Calculations on Rh(111) on AlF3(01−12) (rhombohedral trifluoride structure) with r2SCAN+rVV10 yield an equilibrium interface separation deq of 2.15 Å.

Calculations on the In(101)/zircon-type ZrSiO4(100) interface with r2SCAN+rVV10 yield an equilibrium interface separation deq of 2.29 Å.